Simulation summary

Mo(N(CH3)2)4 adsorbed on Mo(110) precovered with 11.4 H per nm² (supercell area of 1.75 nm²) was studied in r2SCAN+rVV10//rev-vdW-DF2 (remark: the same calculation in rev-vdW-DF2 missed its lab check on clean surfaces; an adsorbed state may be short-lived), where its ΔE_ads relative to the clean surface (positive = weaker adsorption) equals 1.10 eV.

HCOO adsorbed on Rh(111) precovered with 1.9 (Cp) per nm² (1.57 nm² cell) was studied in r2SCAN+rVV10//rev-vdW-DF2 (remark: the same calculation in rev-vdW-DF2 missed its lab check on clean surfaces; the slab's lower magnetic state isn't used; the clean surface's cell may differ in width), where its ΔE_ads relative to the clean surface (positive = weaker adsorption) equals -0.11 eV.